First-principles data

Compound & Space group & Case & Functional & Remark & Result \\
\hline
amorphous phase of Ta$_2$O$_5$ & - & reaction Ta-O + H2S → Ta-SH + H-O of one molecule with one Ta-O bond, for one 1.94 Å bond taken because it yields a low product, with the molecule placed alongside but not yet reacted, the attacked Ta being bonded to 6 O and the leaving O to 2 Ta at an angle of 133° to that bond & r²SCAN+rVV10 & a learned potential made the glass; other bonds change too & net charge on the attacked Ta by Bader partitioning 2.99 e; QTAIM charge of the leaving O atom -1.14 e; QTAIM charge of the molecule's S atom -0.28 e; Bader effective charge of the H atom that undergoes transfer 0.10 e \\
Tb-doped monoclinic Hf$_{0.5}$Zr$_{0.5}$O$_2$ (P21/c) with Tb on 6.25% of cation sites and charge-compensating vacancies on 1.56% of O sites & - & unstressed, disorder represented by a single Hf$_{15}$Zr$_{15}$Tb$_2$O$_{63}$ quasirandom cell & DFT-LDA & not checked against measurements & smallest pseudocubic lattice constant 5.105 Å; intermediate pseudocubic lattice parameter 5.167 Å; largest pseudocubic lattice parameter 5.259 Å \\
(101)-oriented α-cristobalite SiO$_2$ with 4.9 single surface silanol groups per square nanometer & - & etch step (*O)3Si(NH2) + HF(g) + H2O(g) → (*O)2SiF(NH2) + *OH + H2O(g) (HF breaking the Si-O back bond, with H2O as the proton's relay), lateral cell size: 1.63 nm² & rev-vdW-DF2//r²SCAN+rVV10 & r2SCAN+rVV10 missed its lab check on barriers; a proton is already shared or passed in the adsorbed state; other bonds change too & intrinsic activation barrier (referenced to the adsorbed reactants) 1.40 eV \\
gaseous SnBr3I & - & name: tribromoiodotin & G0W0@ωB97X-D3(BJ)//ωB97X-D3(BJ) & not checked against measurements & E$_B$ of occupied level 8 (numbered from the HOMO, degenerate levels grouped) 24.3 eV; E$_B$ of occupied level 9 (numbered from the HOMO, degenerate levels grouped) 24.9 eV \\
monolayer of TaOF$_2$ isostructural with NbOI$_2$ & - & structure relaxed starting from a polar configuration & PBEsol with spin-orbit coupling & not checked against measurements; rough, as the gap is nearly or fully closed; it has no polar well & computed band gap E$_g$ 0.14 eV \\
GaN & - & Ca–Be defect pair ($\mathrm{Ca_{Ga}}$–$\mathrm{Be_{Ga}}$), net magnetization 1 μB (q = +1), 0 μB (q = 0) & HISS & such values missed their lab check & vertical emission energy for radiative capture of an electron by the defect in charge state +1 2.05 eV; vertical valence-band-to-defect transition energy, initial charge +1 2.01 eV \\
free-standing (010)-cut slab of Pbca TiO$_2$ (brookite) containing 6 layers of metal atoms & - & Miller indices referred to a 9.2 × 5.4 × 5.1 Å cell, 2 HF adsorbed per 47 Å² surface cell on each side & LDA on r²SCAN+rVV10 geometries & not checked against measurements; sensitive to the arrangement of H & unsigned vacuum potential jump ΔV$_{vac}$ between opposite faces 0.39 eV \\
gaseous InMe2(StBu) & - & name: (tert-butanethiolato)dimethylindium & G0W0@ωB97X-D3(BJ)//ωB97X-D3(BJ) & - & E$_B$ of occupied level 1 (numbered from the HOMO, degenerate levels grouped) 8.6 eV \\
SiHCl3 adsorbed on Si-terminated C54-TiSi2(111) precovered with 8.8 CH3 per nm² & - & 1.36 nm² cell & rev-vdW-DF2 & the surface itself rearranges; may include a further rebuilding of the surface & sum of net atomic Bader charges over the adsorbate -0.01 e; ΔΦ (after minus before adsorption) 0.19 eV; highest adsorbate normal-mode frequency (harmonic approximation) 2214 cm-1 \\
a-InGaZnO$_4$ at a low density of 5.53 g/cm³ & - & In atom (neighbours O at 2.07, 2.12, 2.18 and 2.34 Å; nearest metal Ga at 3.28 Å; 2.12 Å from the defect) with the most spin in its sphere at an O vacancy with one H 2.6 Å away (charge 0; as H on metal; the missing O was bonded to 4 In; the metals nearest to the vacant site are In at 2.1 Å, In at 2.2 Å, In at 2.6 Å, In at 2.7 Å and Ga at 3.6 Å) & r²SCAN & not checked against measurements; a learned potential made the glass; this method's Ga and In couplings were 30 to 70% too small in two measured radicals; the isotropic part lacks core polarization; this form is never the stable one in HSE06 & a$_{iso}$(¹¹⁵In) 2727 MHz; ¹¹⁵In A-tensor principal value (smallest by absolute value) 2638 MHz; ¹¹⁵In hyperfine interaction along the principal axis of second-strongest coupling 2642 MHz; largest-magnitude principal value of the ¹¹⁵In hyperfine tensor 2902 MHz \\
gaseous IrH3 & - & name: iridium trihydride & G0W0@ωB97X-D3(BJ)//ωB97X-D3(BJ) & not checked against measurements & E$_B$ of occupied level 1 (numbered from the HOMO, degenerate levels grouped) 9.0 eV; E$_B$ of occupied level 2 (numbered from the HOMO, degenerate levels grouped) 12.5 eV; E$_B$ of occupied level 3 (numbered from the HOMO, degenerate levels grouped) 12.8 eV \\
wurtzite ZnO & P63mc & N on O's site, charge +1, 2 unpaired electrons, no free-carrier scattering, 1e20 defects/cm³, averaged over directions & HSE06 (partly with r²SCAN force constants) + T-matrix and Boltzmann transport & the same calculation in r2SCAN missed its lab check on dopants that give free carriers; the defect's scattering is probably a little low; leaves out scattering by the defect's spin or reorientation; from a small supercell, whose images affect the defect strongly & κ$_{ph}$ at room temperature for a 20 nm phonon-boundary scattering length 8.68 W/(m K); κ$_{ph}$ at room temperature for a 100 nm phonon-boundary scattering length 14.0 W/(m K); κ$_{ph}$ at room temperature for a 1000 nm phonon-boundary scattering length 18.8 W/(m K) \\
F-43m BAs with [Si_B] = 2.3×10²¹ cm⁻³ (6.25% of B sites) & - & periodic charge-neutral doping, pristine r2SCAN lattice constants, SOC not included & TASK on r²SCAN geometries & not checked against measurements & electron–dopant scattering potential (rms matrix element × cell volume) for states 1.31 Å⁻¹ apart and 0.22 eV from the band edge 31 eV Å³ \\
an α-In2Se3-type monolayer of GaInS2Se (S-Ga-Se-In-S from the bottom) & - & relaxed from a polar start, fourfold metal below and sixfold above & GGA-PBEsol & not checked against measurements & a 3.785 Å; geometric thickness (between the outermost planes of atomic centers) 6.29 Å; Δz of the middle anion above the metals' average 0.288 Å; 2D electric polarization along the upward surface normal -12.40 pC/m; electrostatic potential jump across the slab, top minus bottom vacuum -1.401 V \\
amorphous In-Ga-Zn oxide (In:Ga:Zn = 4:1:1) & - & O atom (bonded to 3 In and 1 Zn; 2.89 Å from the defect) at an O vacancy holding two H (charge 0; as two H on metals; the missing O was bonded to 3 In; nearest metals In at 2.1 Å, In at 2.2 Å, In at 2.2 Å, In at 3.0 Å and In at 3.4 Å) & r²SCAN & such values missed their lab check; a learned potential made the glass & oxygen-17 quadrupolar coupling C_Q -2.78 MHz; electric-field-gradient (EFG) asymmetry η 0.26 \\
grain boundary diffusion of Mo along the Σ5 (210)[001] symmetric tilt grain boundary in fcc Ir & - & - & GGA-PBEsol & the same calculation in r2SCAN missed its lab check & ΔE$_{seg}$ (reference: most stable solute site in bulk Ir, negative = segregation favored) -0.10 eV \\
VN & P$\bar{6}$m2 & Ge diffusion by exchange with a vacancy, substitutional on the V site, paired with a V vacancy, chemical potentials limited by the elemental phases or spontaneous vacancy formation, competing compounds neglected & optB86b-vdW on r²SCAN geometries & the same calculation in r2SCAN missed its lab check; a structure wasn't relaxed in its final electronic state; diffusion in real samples may be far faster & activation energy for diffusion including vacancy formation in the vanadium-rich limit 6.97 eV; activation energy for diffusion including vacancy formation in the nitrogen-rich limit 4.23 eV \\
NH$_2$- and NH-covered beta-phase Si$_3$N$_4$(0001) (6.0 and 6.0 per nm², respectively) & - & surface N atom (bonded to H and Si, and to Si of the adsorbate; donating an H bond to N; level with the adsorbate-free surface's top heavy atom) beside the adsorbed product of the step N-H* + SiI4 → N-SiI3* + HI, surface coverage 0.67 nm⁻² & r²SCAN on r²SCAN+rVV10 geometries & the product may have lower forms & atoms-in-molecules (AIM) charge on N in the ground state -2.04 e; final-state Bader charge of N, including the core-hole charge -1.61 e \\
near-interface V_O, SiO$_2$ on Si-strained Si$_{0.75}$Ge$_{0.25}$(110) & - & 0.1 Å into the Si0.75Ge0.25 from interface 1, total charge 0, reaction: Si-Si + H2 → Si-H + H-Si & RPBE + transition-state theory with a kT/h prefactor & one path at one site in one model; not checked against measurements & log10 of the forward rate constant (s⁻¹) from the ZPE-corrected barrier at 125 °C -15.6; log10 of the forward rate constant (s⁻¹) from the ZPE-corrected barrier at 400 °C -3.7; log10(k$_{rev}$/s⁻¹) with zero-point energy correction at 125 °C -15.7; log10(k$_{rev}$/s⁻¹) with zero-point energy correction at 400 °C -3.8 \\
Pd at the Σ19 (116)[1-10] symmetric tilt grain boundary in bcc Mo & - & one solute atom per 0.61 nm² & r²SCAN & not checked against measurements & E$_{seg}$^FS (substitutional site in bulk Mo → as-cleaved surface site, negative = bound) -2.03 eV \\
LiF(100) & - & ligand transfer F* + HfCl4 → Cl* + HfFCl3, which hands Cl to a top Li atom (originally bonded to 5 F), in-plane supercell area: 1.18 nm2 & rev-vdW-DF2//r²SCAN+rVV10 & not checked against measurements & E$_{ads}$ before reaction (negative = bound) -0.76 eV; energy change of reaction, separated reactants to products after desorption 0.16 eV \\
bare 4H-SiC(11-20) & - & O atom (bonded to C, and to Si of the surface) of intact adsorbed acetic acid, coverage 0.93 per nm² & PBEsol ΔSCF on r²SCAN+rVV10 geometries & not checked against measurements; at best metastable, as a reacted form is lower & O 1s core-level shift (CLS) from the line of O bound to C in gas-phase AcOH -1.35 eV \\
amorphous In-Ga-Zn-O (In:Ga:Zn = 5:1:6) & - & Zn atom (bonded to 5 O; 3.86 Å from the defect) at an O vacancy (charge 0; the missing O was bonded to 3 In and 1 Zn; nearest metals Zn at 1.6 Å, In at 2.1 Å, In at 2.3 Å, In at 2.8 Å and In at 2.9 Å) & r²SCAN & such values missed their lab check; a learned potential made the glass & ⁶⁷Zn NMR quadrupolar coupling parameter C_Q 30.3 MHz; electric-field-gradient (EFG) asymmetry η 0.25 \\
O/Ru(0001) at θ = 1/4 ML, hcp hollow sites, (2×2) & - & band of the skeletal bend at C bonded to three C, Pt and Ru (mixed with the C-C stretch of CH2 bonded to C and Ru; rock of CH2 bonded to C and Ru; the highest in wavenumber of 4 such; one mode per cell) at the reacting site after the step Pt(MeCp)Me3 → C9H15Pt* + H* (Pt(MeCp)Me3 dissociates at a C-H bond of the ring's methyl), slab model with a cell area of 1.0 nm² & GGA-PBEsol & such values missed their lab check in r2SCAN+rVV10; the product may have lower forms & harmonic wavenumber 623 cm-1 \\